* Sr2PdZnAl6 (R-3), In substituting for Al, 1 in 24: HSE12s mean density of states in a window of roughly ±0.4 eV centred on EF 0.243 states/eV per atom
* barium hafnium iron oxide (Ba2HfFeO6) (#225), neutral hafnium antisite on the barium site (HfBa), calculated in a cell of 30 atoms: EV93 (remark: doubtful) mean density of states in a window of roughly ±0.4 eV centred on EF 0.120 states/eV per atom, degree of spin polarisation around EF 17.40 %, M_tot per cell 3.995 μ_B, largest local magnetic moment (spin contribution) 3.992 μ_B
* La-Ru-Ni compound La2RuNi3 (#166), calcium-for-lanthanum substitution (CaLa), sublattice concentration 1/8: vdW-DF-cx mean density of states in a window of roughly ±0.4 eV centred on EF 0.873 states/eV per atom
* magnesium lanthanum copper silicide (MgLaCu2Si2) (#12), neutral magnesium monovacancy (VMg), calculated in a cell of 24 atoms: r²SCAN+rVV10+SOC mean density of states in a window of roughly ±0.4 eV centred on EF 0.428 states/eV per atom
* niobium cobalt silicide (NbCoSi) (#129), gallium-for-silicon substitution (GaSi), sublattice concentration 1/8: DFT-PBEsol mean density of states in a window of roughly ±0.4 eV centred on EF 0.511 states/eV per atom
* Mn-Rh-Cu compound Mn2Rh9Cu (#123), neutral rhodium monovacancy (VRh) (site 3 of 4), calculated in a cell of 48 atoms: DFT-r2SCAN mean density of states in a window of roughly ±0.4 eV centred on EF 1.240 states/eV per atom, degree of spin polarisation around EF 32.05 %, largest local magnetic moment (spin contribution) 3.850 μ_B
* tantalum molybdenum nitride (Ta5MoN6) (#174), neutral molybdenum antisite on the tantalum site (MoTa) (site 3 of 4), calculated in a cell of 36 atoms: DFT-PBEsol mean density of states in a window of roughly ±0.4 eV centred on EF 0.339 states/eV per atom
* copper nickel telluride (Cu3NiTe4) (#215), selenium-for-tellurium substitution (SeTe), sublattice concentration 1/16: r²SCAN+SOC mean density of states in a window of roughly ±0.4 eV centred on EF 0.715 states/eV per atom
* AlB2-type ScB2: SG4 mean density of states in a window of roughly ±0.4 eV centred on EF 0.294 states/eV per atom
* Mg-Ru-Al compound MgRu2Al3 (#123), calcium-for-magnesium substitution (CaMg), sublattice concentration 1/9: DFT-PBEsol (remark: doubtful) mean density of states in a window of roughly ±0.4 eV centred on EF 0.290 states/eV per atom
* V2Ti2C3N (#166), iron-for-vanadium substitution (Fe_V), sublattice concentration 1/8: DFT-PBEsol mean density of states in a window of roughly ±0.4 eV centred on EF 0.418 states/eV per atom
* Y-Zn-Al compound Y3Zn4Al7 (#2), neutral zinc monovacancy (VZn) (9-fold site), calculated in a cell of 28 atoms: vdW-DF-cx mean density of states in a window of roughly ±0.4 eV centred on EF 0.408 states/eV per atom
* potassium nickel telluride (KNi2Te2) (#69): DFT-r2SCAN mean density of states in a window of roughly ±0.4 eV centred on EF 0.983 states/eV per atom
* PtPdTeSe3 (Pc), neutral Se vacancy (site 1 of 3), 24-atom cell: optB88-vdW mean density of states in a window of roughly ±0.4 eV centred on EF 0.405 states/eV per atom
* Ba3Sc2TaO9 (P-3m1): HSEsol mean density of states in a window of roughly ±0.4 eV centred on EF 0.433 states/eV per atom
* TiMoSe4 (Cm): vdW-DF-cx mean density of states in a window of roughly ±0.4 eV centred on EF 0.625 states/eV per atom
* Fe2Co2PtNi (P3m1): DFT-HSE06 mean density of states in a window of roughly ±0.4 eV centred on EF 0.384 states/eV per atom, degree of spin polarisation around EF -40.28 %, largest local magnetic moment (spin contribution) 3.382 μ_B
* cubic Laves phase Cr2Nb: r²SCAN+rVV10 mean density of states in a window of roughly ±0.4 eV centred on EF 1.041 states/eV per atom
* In3Te4 (P-43m): vdW-DF3-opt2 mean density of states in a window of roughly ±0.4 eV centred on EF 0.533 states/eV per atom
* HfNi4Au (F-43m): DFT-HSE06 mean density of states in a window of roughly ±0.4 eV centred on EF 0.431 states/eV per atom
* Fe4CoNi15 (P4/mmm), Al substituting for Fe (site 1 of 2), 12.5% Al: DFT-r2SCAN mean density of states in a window of roughly ±0.4 eV centred on EF 0.683 states/eV per atom, degree of spin polarisation around EF -59.90 %, M_tot per cell 46.26 μ_B, largest local magnetic moment (spin contribution) 3.238 μ_B
* titanium sulfide (Ti2S3) (#148), chlorine-for-sulfur substitution (ClS), sublattice concentration 1/18: r²SCAN+SOC mean density of states in a window of roughly ±0.4 eV centred on EF 0.615 states/eV per atom
* tetragonal YC2 (#139), lutetium-for-yttrium substitution (LuY), sublattice concentration 1/8: DFT-PBEsol mean density of states in a window of roughly ±0.4 eV centred on EF 0.251 states/eV per atom
* In8N3As5 (#119): SOGGA mean density of states in a window of roughly ±0.4 eV centred on EF 0.243 states/eV per atom